Simulation summary

When Al4 Hf1 O10 Ti1 in Amm2, #38 (under biaxial strain of -1.2% in the (001) plane) is calculated with GGA-PBEsol, the m_e* is 4.20 m_e.
We ran optB88-vdW on Tl2SnPbI6 in P4/m and found that its m_e* is 0.18 m_e.
We ran DFT-LDA on ilmenite CdSnO3 in R-3, #148 (uniaxially strained by +3% along [0001]) and found that its m_e* is 0.18 m_e.
When Ga3P2As in P3m1 is calculated with GGA-PBEsol (remark: doubtful), the m_e* is 0.09 m_e.
We ran DFT-LDA on Al1 O3 Sc1 in R32, #155 (remark: doubtful) and found that its m_e* is 1.82 m_e.
We ran GGA-PBEsol on Hf1 O4 Sn1 in R-3m, #166 and found that its m_e* is 0.35 m_e.
When a sheet of Ge2SeTe is calculated with DFT-LDA (remark: doubtful: the result may have an error that comes from the set-up or the analysis), the m_e* is 0.11 m_e.
When O9 Pb3 Sn1 Ti2 in Cmmm, #65 is calculated with r²SCAN (remark: doubtful), the m_e* is 1.27 m_e.
We ran mBJ on Ge2 Hf1 O8 Sn1 in Cmm2, #35 (under biaxial strain of -2.4% in the (010) plane) and found that its m_e* is 0.38 m_e.
When Al2 As3 Ga1 in Cc, #9 is calculated with r²SCAN (remark: doubtful), the m_e* is 0.33 m_e.
We ran GGA-PBEsol on Cl6 Cs2 Pb1 Sn1 in P4/mmm, #123 (strained +1.8% in shear between [110] and [001]) and found that its m_e* is 0.21 m_e.
We ran r²SCAN on Cd1 Hg1 S4 Zn2 in P3m1, #156 (under biaxial strain of +3% in the (0001) plane) and found that its m_e* is 0.14 m_e.